First-principles data

crystal	symmetry	system	functional	calculated direct gap Eg,dir [eV]	experiment
15R-SiC	No. 160	uniaxially strained by -1.6% along [1-100]	HSE	4.280	unstrained SiC (3C, F-43m): smallest direct gap = 6.0 eV (298 K)